Computed values

compound; symmetry; method; result
rhombohedral Ba2Pt6AlP (barium platinum aluminum phosphide); R-3m; r²SCAN; "nearest-neighbour bond length d(Pt–P) 2.37 Å; nearest-neighbour bond length d(Pt–Al) 2.53 Å; nearest-neighbour bond length d(Ba–Pt) 3.35 Å"
monoclinic Ba2GeS4; P21/m; r²SCAN+rVV10; "nearest-neighbour bond length d(Ge–S) 2.20 Å; nearest-neighbour bond length d(Ba–S) 3.10 Å"
rhombohedral SrCa6Mg intermetallic; R-3m; r²SCAN; "nearest-neighbour bond length d(Ca–Mg) 3.48 Å; nearest-neighbour bond length d(Sr–Mg) 3.67 Å"
triclinic LiMn2(PO4)3; P-1; r²SCAN+U; "nearest-neighbour bond length d(P–O) 1.52 Å; nearest-neighbour bond length d(Mn–O) 1.84 Å; nearest-neighbour bond length d(Li–O) 1.90 Å"
TiW2Mn; F-43m; r²SCAN; "nearest-neighbour bond length d(Ti–Mn) 2.69 Å; nearest-neighbour bond length d(Ti–W) 2.69 Å; first-neighbor distance r(W–W) 2.69 Å"
ScHfZrAl; Pmmm; r²SCAN; "nearest-neighbour bond length d(Hf–Al) 3.08 Å; nearest-neighbour bond length d(Sc–Zr) 3.08 Å"
monoclinic Cs2Sr2IrO6 (cesium strontium iridium oxide); C2/m; r²SCAN; "nearest-neighbour bond length d(Ir–O) 1.96 Å; nearest-neighbour bond length d(Sr–O) 2.49 Å; nearest-neighbour bond length d(Cs–O) 2.95 Å"
triclinic C17H15N3OS; P-1; r²SCAN+rVV10; "nearest-neighbour bond length d(C–H) 1.08 Å; nearest-neighbour bond length d(C–N) 1.29 Å; nearest-neighbour bond length d(C–O) 1.36 Å; first-neighbor distance r(C–C) 1.38 Å; nearest-neighbour bond length d(C–S) 1.75 Å"
Fe6Si2B; P-62m; r²SCAN; "nearest-neighbour bond length d(Fe–B) 2.09 Å; nearest-neighbour bond length d(Fe–Si) 2.38 Å"
rhombohedral LiGdSeS; R3m; r²SCAN; "nearest-neighbour bond length d(Gd–S) 2.76 Å; nearest-neighbour bond length d(Li–Se) 2.79 Å"
hexagonal GdRu2 intermetallic; P63/mmc; r²SCAN; "first-neighbor distance r(Ru–Ru) 2.58 Å; nearest-neighbour bond length d(Gd–Ru) 3.10 Å"
monoclinic Sr3Au2In4 intermetallic; C2/m; r²SCAN; "nearest-neighbour bond length d(Au–In) 2.84 Å; nearest-neighbour bond length d(Sr–Au) 3.30 Å; nearest-neighbour bond length d(Sr–In) 3.30 Å"